DFT results

## TiW2NbC4 (space group #25), at 15 GPa
DFT (r2SCAN) results
electronic density of states near the Fermi level (within about 0.2 eV): 0.533 states/eV per atom

## Co3Pd (space group C2/m)
optB88-vdW results
electronic density of states near the Fermi level (within about 0.2 eV): 1.002 states/eV per atom
electron spin polarization in an energy window around EF: -73.53 %
largest local magnetic moment (spin contribution): 1.700 μB